- gaseous SeOCl, name: chlorooxoselenium: ωB97M-V//ωB97X-D3(BJ) (remark: a ground state's spin is unsure) E(anion//anion) − E(anion//neutral) -0.28 eV
- gaseous TeO3, name: tellurium trioxide: ωB97M-V//ωB97X-D3(BJ) E(anion//anion) − E(anion//neutral) -1.37 eV
- gaseous WMe3, name: trimethyltungsten: ωB97M-V//ωB97X-D3(BJ) (remark: spin-contaminated) E(anion//anion) − E(anion//neutral) 0.00 eV
- gaseous IrOF3, name: trifluorooxoiridium: ωB97M-V//ωB97X-D3(BJ) (remark: a ground state's spin is unsure) E(anion//anion) − E(anion//neutral) -0.78 eV